First-principles data

According to r2SCAN+rVV10, PbSb2F14 [P-1, triclinic] has a volume per atom of 16 Å^3/atom.

At the r2SCAN+rVV10 level, CsHf3Sb2 [P4/mmm, tetragonal] shows a volume per atom of 28 Å^3/atom.